| compound | case | theory | remark | core-level Ti 2p3/2 binding-energy shift (relative to Ti bonded to 3 O and 5 C in gaseous Ti(C5Me5)(OMe)3) [eV] |
|---|---|---|---|---|
| (001)-oriented anatase TiO2 after surface hydroxylation (4.7 × 10¹⁴ terminal OH groups/cm²) | Ti atom (in C11H18OTi; bonded to O and 5 C, and to 2 O of the surface) of the adsorbed product of the step O-H* + O-Ti(C5Me5)(OMe)2* → (O)2Ti(C5Me5)(OMe)* + MeOH (earlier: Ti(C5Me5)(OMe)3 binds at O-H and loses OMe as MeOH), coverage 0.78 per nm² | HSE06 ΔSCF on r2SCAN+rVV10 geometries | not checked against measurements; the real surface's full reconstruction is left out; the product may have lower forms; less sure for a transition metal in a compound | 0.75 |